| compound | case | functional | highest occupied orbital energy [eV] |
|---|---|---|---|
| isolated neutral Ta atom | lowest-energy spin-unrestricted solution found | scalar-relativistic r2SCAN | -4.72 |